First-principles data

crystal  space group  theory  remark  lowest phonon frequency ω_min (imaginary shown as negative) [cm-1]  maximum phonon frequency [cm-1]  highest Γ-point LO phonon wavenumber [cm-1]
CsCaHfF₇  Cmcm  DFT-r2SCAN  has imaginary modes  -11  580  578